Zr2AlSi2 (space group P-1) by r²SCAN+SOC => electronic DOS in a window of about ±0.4 eV centered on the Fermi energy 0.418 states/eV per atom
rhombohedral CrTi2ZrN4 (space group R3m), O_N (next to 3 Cr and 3 Ti), 1 of 16 replaced by PBEsol => energy of substitution -1.69 eV
orthorhombic ZrTiGeSi3 (space group C2221), V_Si^{0} (10-fold site), relative to the pure elements, supercell of 36 atoms by PBEsol => E_form 2.10 eV
CsTlTeSe2 (space group C2/m) by LDA => calculated band gap Eg 0.00 eV